Task: estimate the PET-OMat-S (machine-learned potential) result for TaPd$_2$Au in I4/mmm (lattice parameters set to TaPd$_2$Cu values).
Answer: bulk modulus 291 GPa

Task: estimate the PET-OMat-S (machine-learned potential) result for Fe$_{10}$MnCo in P-1.
Answer: bulk modulus 154 GPa

Q: What does PET-OMat-S (machine-learned potential) give for Zn$_2$HgS$_2$Te in I-4m2?
A: The bulk modulus is 52 GPa.

Task: estimate the HSE result for Mo$_3$AlC$_2$ in P6$_3$/mmc (lattice parameters set to Mo$_3$GaC$_2$ values).
Answer: bulk modulus 246 GPa

Q: What does r²SCAN give for GdAgS2 in R-3m?
A: The bulk modulus is 70 GPa.

Task: estimate the BEEF-vdW result for Rb5RhSeO2 in P4/mmm.
Answer: bulk modulus 19 GPa

Task: estimate the r²SCAN result for TiRu$_2$Ga in Fm-3m (lattice parameters set to TiCo$_2$Ga values).
Answer: bulk modulus 412 GPa

As measured, ZnTe (cubic ZnS type, F-43m) has a bulk modulus of 51 GPa (mean cation polyhedral modulus, equals crystal's by symmetry).
Task: estimate the GGA-PBEsol result for hexagonal ZnTe in P6$_3$mc.
Answer: bulk modulus 51 GPa

Task: estimate the rVV10 result for ordered Al$_{0.5}$Ga$_{0.5}$Te in Cm.
Answer: bulk modulus 26 GPa

Task: estimate the PET-OMat-S (machine-learned potential) result for ordered Rb$_{0.5}$K$_{0.5}$BaP in P-4m2.
Answer: bulk modulus 24 GPa

Task: estimate the r²SCAN result for TaVW$_2$ in Fm-3m.
Answer: bulk modulus 255 GPa

Task: estimate the r²SCAN result for Mo$_6$SnGa in P4/mmm.
Answer: bulk modulus 228 GPa